With SevenNet-0 (machine-learned potential), we obtain for TiNi4Cu [F-43m] a heat of formation of -0.23 eV per atom.
Calculations on Fr2CsCuF6 [Fm-3m] with LAK yield a magnetization M of 0.20 μ_B/atom.
With DFT-PBEsol, we obtain for TiWRuC [P-6m2] a C33 of 506.6 GPa, a C44 of 66.85 GPa, a ν_VRH of 0.331, a v_L (polycrystal) of 6.025 km s⁻¹, a v_t (polycrystal) of 3.031 km s⁻¹ and a Debye temperature (elastic) of 437.0 K.
With revPBE0, we obtain for TlPS3 [Immm] (in the CsPS3 lattice) a computed min. direct gap of 3.731 eV.
Calculations on BaCu2Al [R-3m] (uniaxial [0001] strain of +1.5%) with DFT-PBEsol yield a V/N of 22.5 A^3/atom.
With DFT (LDA), we obtain for ordered Mg0.5Zn0.5S0.5Se0.5 [Cc] a mixing enthalpy with respect to I-42d Mg2SSe and I-42d Zn2SSe of 18.08 meV per atom.
Calculations on Ba2In3Ge [R-3m] with DFT (LDA) (remark: without LO-TO splitting) yield an ω_max(Γ) of 169 cm^-1.
Calculations on In2CF2 [P-3m1] with DFT-r2SCAN yield a lowest optical phonon frequency at Γ (imaginary shown as negative) of 114.6 cm^-1.
With LAK, we obtain for Sc3NiGa3Ge2 [P-62m] (remark: doubtful: the cell isn't fully relaxed) a computed E_g of 0.00 eV.
Calculations on ordered Mg0.25Hg0.75S [P3m1] (strained +4.5% in shear between [1-100] and [0001]) with DFT-PBEsol yield a strain-induced change in total energy of 2.110 meV per atom and a shear component of the stress tensor of 0.613 GPa.
Calculations on Cu2In2Sn [P-3m1] with rSCAN yield an electronic density of states near the Fermi level (within about 0.2 eV) of 0.311 states/eV per atom.
Calculations on CdGeTeO6 [P312] with DD-RSH-CAM yield a computed E_g of 5.54 eV.
With DD-RSH-CAM+SOC, we obtain for Cs2NbOF5 [I4mm] a computed min. direct gap of 9.844 eV.
Calculations on BaHfS3 [R-3c] with MS1 yield a heat of formation of -1.96 eV per atom.
Calculations on Pb3Zn2S5 [R-3m] with PET-OMAD-S (machine-learned potential) yield a heat of formation of -0.51 eV per atom.
Calculations on Mg2Zn4TeSSe4 [C2/m] with DFT (LDA) yield a V/N of 19.1 A^3/atom.